DFT results

1. triclinic Sn2Ge5Se3Te4 in P1, no. 1: PBE0 calculated widest gap near the Fermi level 0.653 eV, calculated gap between filled and empty levels 0.653 eV
2. orthorhombic BiAsS3 (0 1 0) surface in Pnma, no. 62, thickness t = 7.5 Å: r2SCAN calculated band gap 1.4 eV
3. rhombohedral BaRh2Sb (10-10) surface in R-3m, no. 166, thickness t = 3.9 Å: PBEsol surface energy 1.1 J/m2
4. tetragonal La2Rh2Pd in P4/mbm, no. 127: r2SCAN density of states within about 0.2 eV of the Fermi level 0.423 states/eV per atom
5. monoclinic PdNi4 in C2/m, no. 12: SevenNet-l3i5 (machine-learned potential) (remark: without LO-TO splitting) highest zone-center phonon frequency 254 cm-1
6. rhombohedral Ga5N2P2Sb (11-20) surface in R3m, no. 160, thickness t = 7.3 Å: BEEF-vdW electron affinity 4.5 eV
7. rhombohedral Ca2Pd3Au in R-3m, no. 166, neutral antisite Au on the Pd sublattice (Au_{Pd}), pure-element reservoirs, 24-atom supercell: vdW-DF2 (remark: doubtful: it includes the strain energy of another functional's geometry) formation energy 0.3 eV
8. monoclinic BiInTeS2 in Pm, no. 6: SCAN+rVV10 (remark: doubtful) hole mass (harmonic mean over directions) 0.533 m_e
9. CdZn2S3 in Imm2, (100) surface, 3.9 Å film: HISS calculated smallest direct gap 4.055 eV
10. tetragonal Pt2Ni (1 0 0) surface in I4/mmm, no. 139, thickness t = 4.1 Å: MEAM (force field) surface energy 2.0 J/m2
11. ZrTe3 in P21/m, sheet, 3 layers: LDA (remark: doubtful) work function 5.0 eV
12. orthorhombic La4Cu8Ge2SbP5 in Fmm2, no. 42: HSE06 formation energy -0.8 eV/atom
13. orthorhombic Ba2CuZn3Sn4 in C222, no. 21, Al atom occupying a Sn lattice site (Al_{Sn}) (site 1 of 3), 1 out of 12: r2SCAN (remark: doubtful) substitution energy 0.3 eV
14. monoclinic Cd3In2GeO8 in Cm, no. 8, neutral O vacancy defect (v_{O}) (site 7 of 8), pure-element reservoirs, 28-atom supercell: PBEsol formation energy 2.8 eV
15. Na2LaBiTe4 in P2/m: HSE06 calculated widest gap near the Fermi level 1.823 eV, calculated gap between filled and empty levels 1.823 eV
16. monoclinic Pb3Se2Te (1 1 0) surface in P2/m, no. 10, thickness t = 11.4 Å: HSE06 surface energy 0.3 J/m2
17. hexagonal V3Pd4 in P6/mmm, no. 191, neutral vanadium vacancy defect (Va_{V}), 28-atom supercell: r²SCAN+SOC density of states within about 0.4 eV of the Fermi level 0.916 states/eV per atom
18. orthorhombic Sr2Au3Ga4Sb in C222, no. 21, Zn atom occupying a Ga lattice site (Zn_{Ga}) (site 1 of 3), 1 out of 12: r2SCAN density of states within about 0.4 eV of the Fermi level 0.376 states/eV per atom
19. trigonal discandium carbide in P-3m1, no. 164, Fe atom occupying a Sc lattice site (Fe_{Sc}), 1 out of 18: rSCAN (remark: doubtful: it includes the strain energy of another functional's geometry) substitution energy 1.4 eV
20. monoclinic VPt3S2Se6 in Pm, no. 6, isolated sheet, layer count 1: HSE06+D3(BJ) calculated band gap 1.0 eV
21. geikielite (MgTiO3) in R-3: HSE06 calculated widest gap near the Fermi level 5.298 eV, calculated gap between filled and empty levels 5.298 eV; vs expt.: band gap = 3.7 eV (geikielite)
22. majindeite (Mg2Mo3O8), Zr atom occupying a Mg lattice site (Zr_{Mg}) (4-fold site), 1 out of 4: HSE06 (remark: doubtful: it includes the strain energy of another functional's geometry) substitution energy 0.0 eV
23. orthorhombic Mg3S2Se (0 1 0) surface in Immm, no. 71, thickness t = 10.6 Å: PET-OMAD-S (machine-learned potential) surface energy 0.4 J/m2
24. Nb2PdPtGe2 in Pmc21: r²SCAN+SOC volume 16 Å³/atom